First-principles data

Calculations on Th₂Zn in I4/mcm with PET-OMat-S (machine-learned potential) yield an elastic constant C44 of 25.52 GPa, a Poisson's ratio (Hill average) of 0.332, a longitudinal speed of sound in a polycrystal of 3.059 km/s, a transverse speed of sound in a polycrystal of 1.533 km/s and an elastic Debye temperature of 170.3 K.
With PBE+D3(BJ), we obtain for WMo3S8 in Imm2 (+1.5% biaxial strain in the (010) plane) a lattice constant a of 3.197 Å, a lattice constant b of 24.05 Å, a lattice constant c of 5.538 Å, a density of 5.680 g/cm³, a mean distance to the nearest neighbour of 2.410 Å and a shortest distance from Mo to its first shell of neighbours of 2.410 Å.
Calculations on a sheet of In2Ga2SSe3 (+2.4% biaxial strain in its plane) with PBE yield a calculated smallest direct gap of 1.236 eV.
With SevenNet-l3i5 (machine-learned potential), we obtain for InGaTe2 in P4/mmm an energy of formation of -0.24 eV per atom.
With HSE06@PBE, we obtain for GaAlAs₂ in P3m1 a calculated smallest direct gap of 1.424 eV.
With PBEsol, we obtain for MnNi in P-6m2 (remark: not the ground state; doubtful) a lowest optical phonon at the zone centre (negative if imaginary) of 185.5 cm⁻¹.
Calculations on GaAlB₃N₅ in R3m (+0.75% (112̄0) biaxial strain) with PBEsol yield a lattice constant c of 34.83 Å, a density of 4.179 g/cm³, a mean distance to the nearest neighbour of 1.630 Å, a shortest distance from Ga to its first shell of neighbours of 1.835 Å, a longest distance from Ga to its first shell of neighbours of 1.905 Å and a strain normal to the (11-20) plane of -0.403 %.
Calculations on BaI₂ in Pnma with PBE yield a mean electron mass of 0.58 electron masses.